ilmenite-type ZnSnO₃ (uniaxial strain ∥ [0001]: +1.2%) was studied in rigid-ion Morse (force field) (remark: without LO-TO splitting), where its maximum zone-center phonon frequency (no LO-TO splitting) equals 748 cm^-1.
Within r²SCAN, B7 N4 P3 (I-4m2) (pressurized to 1.5 GPa) (remark: without LO-TO splitting) is found to have a maximum zone-center phonon frequency (no LO-TO splitting) of 1081 cm^-1.